Simulation summary

Formula & Symmetry & Theory & Reflectance (450 nm) [%] & Reflectance (550 nm) [%] & Reflectance (633 nm) [%] & Reflectance (650 nm) [%] \\
\hline
CuPdRhTi & F-43m, #216 & r²SCAN & 57 & 54 & 47 & 48 \\
In5Hf3 & Cmmm, #65 & r²SCAN & 55 & 54 & 54 & 54 \\